Simulation summary

| compound | space group | system | theory | remark | result |
|---|---|---|---|---|---|
| cubic C | Fd-3m | Vac_C-Vac_C, charge +1, spin 1/2, about Cs symmetry, nucleus: C with 3 C at 1.49 to 1.50 Å, 3.07 Å from the atom with the most spin, mean of 2 alike | HSE06 hybrid DFT | may be spin-contaminated | isotropic ¹³C hyperfine coupling a 98.4 MHz; axial ¹³C hyperfine coupling b (A∥ = a + 2b) 28.2 MHz; net spin on the atom (in its Voronoi cell) 0.275 electrons; net s spin on the atom (in its PAW sphere) 0.019 electrons; net p spin on the atom (in its PAW sphere) 0.156 electrons |
| 4H-SiC | P63mc | As on Si's site next to a vacancy of Si, 4H polytype, charge -1, spin 1, on the quasi-cubic site of Si and the quasi-cubic site of Si, about C1 symmetry, nucleus: C with 3 Si at 1.83 to 1.84 Å, with the most spin | r²SCAN on HSE06 geometries | in a test radical the isotropic part was over 25% off the all-electron value | isotropic ¹³C hyperfine coupling a 82.1 MHz; axial ¹³C hyperfine coupling b (A∥ = a + 2b) 29.5 MHz |
| β-Si₃N₄ | - | C_N-Al_Si, charge +1, spin 1/2, on the N site with 3 Si at a mean 1.73 Å, about C1 symmetry, nucleus: C with 1 N at 1.54 Å, 2 Si at 1.93 Å and 1 Al at 2.26 Å, part of the defect and with the most spin | PBEsol on HSE06 geometries | - | isotropic ¹³C hyperfine coupling a 46.6 MHz; axial ¹³C hyperfine coupling b (A∥ = a + 2b) 49.1 MHz; net spin on the atom (in its Voronoi cell) 0.495 electrons |